{"compound": "a single O adatom on Cu(111)", "method": "PBEsol", "remark": "not checked against measurements", "E_ads (vs. isolated atom, negative = bound) [eV]": -5.010}